Computed values

We ran DFT (r2SCAN) on Nb₅Mo₄Pt (space group No. 123) and found that its electrons per atom (filled shells, Nb 4d) is 4.1, its band centre from the Fermi level (filled shells, Nb 4d) is -2.40 eV, its electrons per atom (filled shells, Mo 4d) is 5.3, its band centre from the Fermi level (filled shells, Mo 4d) is -2.16 eV, its electrons per atom (filled shells, Pt 5d) is 8.8 and its band centre from the Fermi level (filled shells, Pt 5d) is -4.34 eV.

We ran r2SCAN+U on Ce₅Hf₂O₁₂ (space group No. 12) and found that its electrons per atom (filled shells, Ce 5d) is 1.2, its band centre from the Fermi level (filled shells, Ce 5d) is -4.48 eV, its electrons per atom (filled shells, Ce 4f) is 1.1, its band centre from the Fermi level (filled shells, Ce 4f) is -0.75 eV, its electrons per atom (filled shells, Hf 5d) is 1.7 and its band centre from the Fermi level (filled shells, Hf 5d) is -5.37 eV.

When Sc3Mg2Pd2 (space group C2/m) is calculated with DFT (r2SCAN), the electrons per atom (filled shells, Sc 3d) is 1.9, the band centre from the Fermi level (filled shells, Sc 3d) is -1.71 eV, the electrons per atom (filled shells, Pd 4d) is 9.3 and the band centre from the Fermi level (filled shells, Pd 4d) is -3.83 eV.

When ordered BaIn₀.₅Ga₁.₅ (space group No. 69) is calculated with DFT (r2SCAN), the electrons per atom (filled shells, Ba 5p) is 6.0, the band centre from the Fermi level (filled shells, Ba 5p) is -13.78 eV, the electrons per atom (filled shells, In 5s) is 1.2, the band centre from the Fermi level (filled shells, In 5s) is -5.53 eV, the electrons per atom (filled shells, In 5p) is 2.5 and the band centre from the Fermi level (filled shells, In 5p) is -1.90 eV.